Simulation summary

Crystal	Space group	Theory	Result
InZrTaN4	P4122	DFT-r2SCAN	volume 13 Å3/atom
TiCoZnSb2	Aem2	r2SCAN+rVV10	density 6.93 g/cm3; E_hull (compound itself excluded from the hull) 57 meV atom⁻¹; cohesive energy 3.80 eV atom⁻¹; density of states at the Fermi level 0.17 per eV per atom
CaLa2Po4	P2/m	DFT-r2SCAN	volume 41 Å3/atom
LiVO2	Fd-3m	DFT-r2SCAN	volume 9 Å3/atom